Computed values

Fe3Pt4Ni2(100) surface (#12), d_slab = 7.8 Å
functional: r2SCAN meta-GGA
N(E) within ~0.2 eV of EF: 0.684 states/eV per atom
highest spin moment of any atom: 3.318 Bohr magnetons

Pt7ZnSi2(100) surface (#139), d_slab = 7.9 Å
functional: HSE06 hybrid DFT
N(E) within ~0.2 eV of EF: 0.398 states/eV per atom

NbWPd2Si2(010) surface (#11), d_slab = 7.4 Å
functional: HSE06 hybrid DFT
N(E) within ~0.2 eV of EF: 0.471 states/eV per atom

YPd2Sn2(100) surface (#129), d_slab = 4.4 Å
functional: r2SCAN+SOC
N(E) within ~0.2 eV of EF: 0.538 states/eV per atom